{"compound": "BaSn5", "space_group": "P6/mmm", "system": "r2SCAN structure", "method": "LAK", "product ρλ of resistivity and mean free path (constant mean free path, along a) [×10⁻¹⁶ Ω m²]": 9.80, "product ρλ of resistivity and mean free path (constant mean free path, along c) [×10⁻¹⁶ Ω m²]": 35.9, "product ρλ of resistivity and mean free path (constant mean free path, from the conductivity's mean over directions) [×10⁻¹⁶ Ω m²]": 12.9}